Calculated properties

1. SnPbTe2 (110) surface (space group #123), film thickness 9.6 Å: SCAN ionization potential 4.2 eV
2. ordered NbAs0.5P0.5 (010) surface (space group #44), film thickness 5.1 Å: DFT-PBEsol mean distance to the nearest neighbour 2.496 Å, distance between the film's outermost nuclei 3.401 Å, shortest distance between two atoms 2.444 Å
3. Ge2Sb2S5 (space group P-3m1), sheet, 2 layers: HSE06@PBE calculated smallest direct gap 0.768 eV
4. In3AlGa2S3Se3 (space group Cm), sheet, 1 layer: PBE+D3(BJ) formation energy -0.5 eV/atom
5. MoSSe (space group #187), Cl-for-Se substitution (ClSe) (site 1 of 2), 1 out of 12: PBE+D3(BJ) lattice constant a 3.207 Å, lattice constant c 24.76 Å, mean distance from the doped site to its 3 nearest neighbours 2.484 Å, change in volume per atom -0.537 %
6. aluminum orthotantalate (001) surface (space group #12), film thickness 18.6 Å: PBE0@PBE ionization potential 8.5 eV
7. rock-salt MnO (space group Fm-3m), (110) surface, 9.4 Å film: rigid-ion Morse (force field) (remark: not the ground state) surface energy 1.7 J/m2
8. SnGe3Si2N8 (space group R3m), Al substituting for Si (6-fold site), 1 in 4: PBEsol+D3(BJ) (remark: doubtful: it includes the strain energy of another functional's geometry) substitution energy 1.2 eV
9. LuScSbBi (space group R3m), neutral Li interstitial, 28-atom cell, from the pure elements: DFT-PBE (remark: doubtful) formation energy 0.2 eV
10. GeSb2Te4, sheet: DFT-PBEsol (remark: doubtful) electron affinity 4.7 eV
11. Zn3SSe2 (100) surface (space group #36), film thickness 17.6 Å: DFT-PBEsol ionization potential 5.8 eV
12. SnSi2S3O3 (space group #1): MACE-MPA-0 (machine-learned potential) volume 19 Å³/atom